First-principles data

When a surface N atom (bonded to 5 Ti, and to W of the adsorbate; 0.1 Å below the adsorbate-free surface's top heavy atom) beside the adsorbed product of the step WF5* → WF4* + F* (earlier: WF6 dissociates at its bond to F) on bare TiN(100) surface (coverage 0.86 per nm²) is calculated with r2SCAN+rVV10 (remark: the product may have lower forms), the length of the shortest nitrogen–titanium bond is 1.98 Å, the maximum N–Ti bond length is 2.18 Å and the N–W(ads) bond length is 1.98 Å.